Simulation summary

Within HSE06 hybrid DFT, a neutral Hf vacancy defect (11-fold site) in trigonal Hf6NiSe2 [P31m] (relative to the pure elements, supercell of 27 atoms) (remark: doubtful: it includes the strain energy of another functional's geometry) is found to have an E_f of 1.6 eV.
Within DFT (PBEsol), a neutral Cr vacancy defect in rhombohedral HgCrF6 [R-3] (relative to the pure elements, supercell of 32 atoms) is found to have an E_f of 10.4 eV.
Within revTPSS, a neutral Pt interstitial in PtSe [P42/m] (32-atom cell, Pt-rich) (remark: doubtful: it includes the strain energy of another functional's geometry) is found to have an E_f of 2.7 eV.
Within rVV10, a neutral S antisite on the Sb site in rhombohedral Bi2Sb2S3 [R-3m] (relative to the pure elements, supercell of 28 atoms) is found to have an E_f of -0.2 eV.
Within HSE06 hybrid DFT, a neutral In vacancy defect (10-fold site) in orthorhombic Pd11Au4In9 [Cmmm] (relative to the pure elements, supercell of 48 atoms) (remark: doubtful: it includes the strain energy of another functional's geometry) is found to have an E_f of 1.0 eV.
Within DFT (PBEsol), a neutral Se antisite on the Sb site (next to 1 Se and 5 Te) in a sheet of BiSbTe2Se (relative to the pure elements, supercell of 20 atoms) is found to have an E_f of 1.1 eV.
A neutral Hf vacancy defect in cubic HfFe2Ge [Fm-3m] (relative to the pure elements, supercell of 32 atoms) was studied in DFT (PBEsol) (remark: doubtful), where its E_f equals 4.1 eV.
A neutral Au vacancy defect (site 3 of 3) in orthorhombic NiAu5Cu6 [Cmmm] (relative to the pure elements, supercell of 36 atoms) was studied in r²SCAN+rVV10+SOC (remark: doubtful: it includes the strain energy of another functional's geometry), where its E_f equals 1.3 eV.
A neutral Se vacancy (site 8 of 8) in Ta3WSe8 [Cm] (36-atom cell, from the pure elements) was studied in r²SCAN+D3(BJ), where its E_f equals 2.5 eV.
Within HSE06 hybrid DFT, a neutral Ru vacancy defect (site 1 of 2) in monoclinic TiRu3O8 [P2/m] (relative to the pure elements, supercell of 48 atoms) (remark: doubtful: it includes the strain energy of another functional's geometry) is found to have an E_f of 4.9 eV.
Within r2SCAN meta-GGA, a neutral Si vacancy defect in orthorhombic ZnSiO3 [Pnma] (relative to the pure elements, supercell of 40 atoms) (remark: doubtful: the cells may differ in a second way, such as a distortion that only some of them made, so their differences needn't come from the stated change) is found to have an E_f of 12.8 eV.
Within r²SCAN+rVV10, a neutral Ti antisite on the Zr site in monoclinic Zr2TiSn2Se10 [C2/m] (relative to the pure elements, supercell of 30 atoms) (remark: doubtful: it includes the strain energy of another functional's geometry) is found to have an E_f of 0.8 eV.
Within N12, a neutral Ir interstitial in tetragonal Sr2IrCu3Ga4 [P-4m2] (relative to the pure elements, supercell of 30 atoms) (remark: doubtful: it includes the strain energy of another functional's geometry) is found to have an E_f of 0.7 eV.
Within HSE06 hybrid DFT, a neutral Ni interstitial in hexagonal Ni5Ge3 [P6_3/mcm] (nickel-rich, 32 atoms/cell) (remark: doubtful: it includes the strain energy of another functional's geometry) is found to have an E_f of 0.3 eV.
A neutral Te antisite on the Sb site in rhombohedral Bi2Sb2Te3 [R-3m] (relative to the pure elements, supercell of 28 atoms) was studied in DFT (PBEsol), where its E_f equals 0.6 eV.
Within OFR2, a neutral Mo vacancy defect in tetragonal MoIr5Al4 [P4/mmm] (relative to the pure elements, supercell of 40 atoms) (remark: doubtful: it includes the strain energy of another functional's geometry) is found to have an E_f of 3.0 eV.
Within MACE-MPA-0 (machine-learned potential), a neutral Cd-on-La antisite in La3CdAlS7 [P63] (24-atom cell, from the pure elements) is found to have an E_f of 5.3 eV.
Within HSE06 hybrid DFT, a neutral Pd antisite on the La site in tetragonal La2IrPd3Ga4 [P-4m2] (relative to the pure elements, supercell of 30 atoms) (remark: doubtful: it includes the strain energy of another functional's geometry) is found to have an E_f of 2.7 eV.
Within optB86b-vdW, a neutral P-on-Ru antisite in ThRu4P12 [Im-3] (34-atom cell, from the pure elements) (remark: doubtful: it includes the strain energy of another functional's geometry) is found to have an E_f of 4.5 eV.
Within DFT (PBEsol), a neutral In interstitial in monoclinic Au4In2Sb [P2_1/m] (relative to the pure elements, supercell of 28 atoms) is found to have an E_f of 1.0 eV.
Within PET-OMat-S (machine-learned potential), a neutral La vacancy (next to 3 As, 1 Se and 2 Te) in La6As3TeSe2 [P-1] (36-atom cell, from the pure elements) is found to have an E_f of 3.0 eV.
Within HSE06 hybrid DFT, a neutral Rh interstitial in Mg3Ir2RhSn3 [P-62m] (27-atom cell, from the pure elements) (remark: doubtful: it includes the strain energy of another functional's geometry) is found to have an E_f of 1.6 eV.
A neutral Al antisite on the Co site in cubic Co2AlGe [Fm-3m] (relative to the pure elements, supercell of 32 atoms) was studied in HSE06 hybrid DFT (remark: doubtful: it includes the strain energy of another functional's geometry), where its E_f equals 2.0 eV.
Within DFT-LDA, a neutral P antisite on the S site in rhombohedral Cs3PS3 [R3m] (relative to the pure elements, supercell of 28 atoms) (remark: doubtful: it includes the strain energy of another functional's geometry) is found to have an E_f of 2.3 eV.